At the PBEsol level, CoRuSi₂ (P2₁, monoclinic) ([010]–[100] shear strain: +1.2%) shows an average distance from each atom to its closest neighbor of 2.324 Å, a minimum first-shell distance around Co of 2.301 Å and a maximum distance from Co to its first-shell neighbors of 2.850 Å.
According to PBEsol, Ni₇ZrSi₈ (Amm2, orthorhombic) (lattice parameters set to ZrTi₇Si₈ values) has an average distance from each atom to its closest neighbor of 2.357 Å and a Ni-site bond distance averaged over the first neighbor shell of 2.750 Å.
At the PBEsol level, a sheet of WMoO6 (-1.5% biaxial strain in its plane) shows an average distance from each atom to its closest neighbor of 1.776 Å, a thickness between the outermost atoms of 6.441 Å, a minimum first-shell distance around W of 1.698 Å and a maximum distance from W to its first-shell neighbors of 1.942 Å.
According to PBE, ZrTiO4 (I-4m2) (+2% biaxial strain in the (001) plane, other dimensions held) has an average distance from each atom to its closest neighbor of 2.021 Å, a minimum first-shell distance around Zr of 2.079 Å and a maximum distance from Zr to its first-shell neighbors of 2.184 Å.
At the PBEsol level, Sc₄YBN₆ (P3m1, trigonal) (lattice parameters set to YGa₄BN₆ values) shows an average distance from each atom to its closest neighbor of 1.876 Å and an average of the 4 shortest interatomic distances from the Sc site of 1.969 Å.
According to PBEsol, IrPt (R3̄m, rhombohedral) (lattice parameters set to PtCu values) has an average distance from each atom to its closest neighbor of 2.631 Å and an average of the 12 shortest interatomic distances from the Ir site of 2.667 Å.
At the PBE level, ZrHf₃O₈ (I4̄2m, tetragonal) ((100)-plane biaxial strain: +3%, cell clamped out of plane) shows an average distance from each atom to its closest neighbor of 2.078 Å, a minimum first-shell distance around Zr of 2.085 Å and a maximum distance from Zr to its first-shell neighbors of 2.085 Å.
According to r2SCAN, PbTiBa₂O₆ (Amm2, orthorhombic) ((001)-plane biaxial strain: +3%, cell clamped out of plane) has an average distance from each atom to its closest neighbor of 2.146 Å, a minimum first-shell distance around Ba of 2.817 Å and a maximum distance from Ba to its first-shell neighbors of 3.117 Å.
At the LDA level, an isolated sheet of SnVSe₄ (lattice parameters set to TaSnSe₄ values) shows an average distance from each atom to its closest neighbor of 2.512 Å, a thickness between the outermost atoms of 3.011 Å and an average of the 6 shortest interatomic distances from the V site of 2.484 Å.
At the PBEsol level, Zn₂AuCuGe₂ (R3m, rhombohedral) (uniaxial ε_[0001] = -3%, ε⊥ = 0) shows an average distance from each atom to its closest neighbor of 2.455 Å, a minimum first-shell distance around Ge of 2.386 Å and a maximum distance from Ge to its first-shell neighbors of 3.040 Å.
At the PBE level, Ge₂CO₆ (C2, monoclinic) (lattice parameters set to Si₂CO₆ values) shows an average distance from each atom to its closest neighbor of 1.553 Å.
According to PBE+D3(BJ), TiZrHf₂S₈ (P2/m, monoclinic) ((001)-plane biaxial strain: -3%, cell clamped out of plane) has an average distance from each atom to its closest neighbor of 2.472 Å, a minimum first-shell distance around S of 2.423 Å and a maximum distance from S to its first-shell neighbors of 2.521 Å.
According to PBE, TiNb2CN2 (I4mm) (+2.25% shear strain between [001] and [100]) has an average distance from each atom to its closest neighbor of 2.153 Å, a minimum first-shell distance around C of 2.074 Å and a maximum distance from C to its first-shell neighbors of 2.200 Å.
According to LDA, CsCl-type AlIr (uniaxial ε_[111] = -3%, ε⊥ = 0) has an average distance from each atom to its closest neighbor of 2.502 Å, a minimum first-shell distance around Ir of 2.502 Å and a maximum distance from Ir to its first-shell neighbors of 2.570 Å.
At the PBEsol level, SnSi₃ (Fmm2, orthorhombic) ([100]–[001] shear strain: +5.4%) shows an average distance from each atom to its closest neighbor of 2.410 Å, a minimum first-shell distance around Sn of 2.531 Å and a maximum distance from Sn to its first-shell neighbors of 2.620 Å.
According to PBE+D3(BJ), InTe (C2/m, monoclinic) ((001)-plane biaxial strain: -4.5%, cell clamped out of plane) has an average distance from each atom to its closest neighbor of 2.802 Å, a minimum first-shell distance around Te of 2.853 Å and a maximum distance from Te to its first-shell neighbors of 2.859 Å.